Calculated properties

| Crystal | Symmetry | Case | Functional | Remark | Result |
|---|---|---|---|---|---|
| α-LiAlO2 | R-3m | +2.4% biaxial strain in the (0001) plane, other dimensions held | PBEsol | - | elastic strain energy 13.06 meV/atom; average in-plane stress (σ_xx + σ_yy)/2 (tensile > 0) 10.85 GPa |
| trigonal AlGaIn4Sb6 | #156 | (0001)-plane biaxial strain: -2.4% | PET-MAD-S 1.6 (machine-learned potential) | - | elastic strain energy 11.32 meV/atom; average in-plane stress (σ_xx + σ_yy)/2 (tensile > 0) -2.329 GPa |
| rutile O2Sn | #136 | +1.5% [001] uniaxial strain, lateral dimensions fixed | CHGNet 0.3.0+D3(BJ) (machine-learned potential) | - | elastic strain energy 2.835 meV/atom; uniaxial stress σ (positive in tension) 4.551 GPa |
| Ga4Al2P3As3 | Cm | +3% uniaxial strain along [010], other dimensions held | PET-OMat-S (machine-learned potential) | - | elastic strain energy 7.688 meV/atom; uniaxial stress σ (positive in tension) 3.607 GPa |
| rhombohedral BiS3Sb3Te3 | #160 | uniaxially strained by -3% along [100] | PBE+D3(BJ) | - | elastic strain energy 4.388 meV/atom; uniaxial stress σ (positive in tension) -1.689 GPa |
| Na3As-type Na3Sb | - | uniaxially strained by +2% along [1-100] | PBEsol | - | elastic strain energy 0.859 meV/atom; uniaxial stress σ (positive in tension) 0.697 GPa |
| Cs2CdPbBr6 | Fm-3m | -2% biaxial strain in the (001) plane | PET-OMat-S (machine-learned potential) | - | elastic strain energy 4.782 meV/atom; average in-plane stress (σ_xx + σ_yy)/2 (tensile > 0) -1.020 GPa |
| stannite-type Cu2MnS4Sn | - | +3% (110) biaxial strain, out-of-plane dimension fixed | PBEsol | doubtful | elastic strain energy 16.81 meV/atom |
| tetragonal Al3Ga3Zr2 | #119 | +1.6% (001) biaxial strain, out-of-plane dimension fixed | PET-OMAD-S (machine-learned potential) | - | elastic strain energy 5.871 meV/atom; average in-plane stress (σ_xx + σ_yy)/2 (tensile > 0) 3.389 GPa |
| rhombohedral Bi3SbTe6 | #160 | (0001)-plane biaxial strain: -2.4% | SevenNet-0+D3(BJ) (machine-learned potential) | - | elastic strain energy 5.663 meV/atom; average in-plane stress (σ_xx + σ_yy)/2 (tensile > 0) -1.175 GPa |
| tetragonal CrN | #139 | strained +2.25% in shear between [110] and [001] | PET-OMat-S (machine-learned potential) | - | elastic strain energy 1.439 meV/atom; shear stress τ 2.385 GPa |
| tetragonal Co2FeNi | #123 | +1% (100) biaxial strain, out-of-plane dimension fixed | EAM (force field) | - | elastic strain energy 2.303 meV/atom; average in-plane stress (σ_xx + σ_yy)/2 (tensile > 0) 3.203 GPa |
| orthorhombic As3N5 | #44 | (100)-plane biaxial strain: +2.4% | SevenNet-0 (machine-learned potential) | - | elastic strain energy 5.807 meV/atom; average in-plane stress (σ_xx + σ_yy)/2 (tensile > 0) 3.196 GPa |
| cubic MoO6W | #225 | +1% [111] uniaxial strain, lateral dimensions fixed | PBE | - | elastic strain energy 1.331 meV/atom; uniaxial stress σ (positive in tension) 3.053 GPa |
| Hg2ZnTe3 | C2 | +0.5% uniaxial strain along [001] | PBEsol | - | elastic strain energy 0.093 meV/atom; uniaxial stress σ (positive in tension) 0.213 GPa |
| NbS2Se2W | - | two-dimensional structure, strained +0.75% along both in-plane axes | SevenNet-0 (machine-learned potential) | - | elastic strain energy 1.317 meV/atom; average in-plane stress σ_2D (+ tensile, − compressive) 0.860 N/m |